According to r2SCAN, an excess carbon atom in a-Ru70Ta30 (in one cell, at the highest saddle of the easiest endless path, with nearby atoms Ru 1.92, Ru 2.03, Ta 2.07, Ta 2.17 Å away) (remark: a learned potential made the glass) has a magnitude of the imaginary mode of C in a rigid host, lowest of three modes of 163 cm⁻¹, a C local vibrational mode (LVM) frequency (middle of three, fixed host) of 552 cm⁻¹ and a highest of the three normal-mode frequencies of carbon in a rigid host of 721 cm⁻¹.